| Crystal | Space group | System | Method | Remark | Result |
|---|---|---|---|---|---|
| OsTe2 | Pa-3 | on the HSE06 structure | DD-RSH-CAM | without spin–orbit coupling, which may invert its bands | computed bandgap energy 0.5 eV |
| rock-salt vanadium(III) nitride | - | - | r2SCAN0 | in its own antiferromagnetic order | net magnetic moment μ 0.0 μ_B/atom |